Computed values

| Formula | System | Functional | Remark | Result |
|---|---|---|---|---|
| low-cristobalite SiO2(101) with 4.9 OCH3 per square nanometre | etch step (*O)3Si(OCH3) + HF(g) + H2O(g) → (*O)2SiF(OCH3) + *OH + H2O(g) (HF breaking the Si-O back bond, with H2O as the proton's relay), 1.63 nm² cell | r²SCAN+rVV10 | - | pre-reaction highest occupied energy level of the slab with respect to vacuum -6.72 eV; lowest unoccupied level of the slab relative to the vacuum level before reaction -0.48 eV; change Δp in the outward component of the cell's electric dipole moment from the starting surface to the activated complex 0.15 e Å |
| Cl-covered Si0.5Ge0.5(100) surface (2×1, 1 Cl on each dimer atom) | etch step (*GeCl)(*Si)2SiCl + HCl(g) → (*GeCl)(*Si)SiCl2 + *SiH (HCl breaking the Si-Si back bond), at the Si that starts bonded to Cl at 2.05, Si at 2.34, Si at 2.36 and Ge at 2.47 Å, whose 2.36 Å bond breaks, 1.22 nm² cell | r²SCAN+rVV10 | its k-points omit Γ, so the gap may be too wide; one random arrangement of the alloy | pre-reaction highest occupied energy level of the slab with respect to vacuum -6.30 eV; lowest unoccupied level of the slab relative to the vacuum level before reaction -4.82 eV |
| H-Ge(111) surface with each top Ge atom singly terminated | etch step (*Ge)GeH3 + H2O(g) → *GeH + GeH3(OH)(g) (H2O breaking the last Ge-Ge back bond), 1.25 nm² cell | r²SCAN+rVV10 | its k-points omit Γ, so the gap may be too wide | pre-reaction highest occupied energy level of the slab with respect to vacuum -4.68 eV; lowest unoccupied level of the slab relative to the vacuum level before reaction -3.19 eV; slab HOMO energy vs. vacuum after reaction, with any gas-phase product removed -4.69 eV |
| NH2/OH/NH-terminated a-Si2N2O (1.7, 3.4 and 3.4 groups/nm², respectively) | etch step (*N)(*O)2SiF + HF(g) + H2O(g) → (*O)2SiF2 + *NH + H2O(g) (HF breaking the Si-N back bond, with H2O as the proton's relay), at the Si that starts bonded to F at 1.59, O at 1.62, O at 1.62 and N at 1.70 Å, whose 1.70 Å bond breaks, 1.18 nm² cell | r²SCAN+rVV10 | one patch of a glass that a learned potential made; one site of one small amorphous model; the surface is metastable, as it has a lower form | pre-reaction highest occupied energy level of the slab with respect to vacuum -6.01 eV; lowest unoccupied level of the slab relative to the vacuum level before reaction -1.52 eV |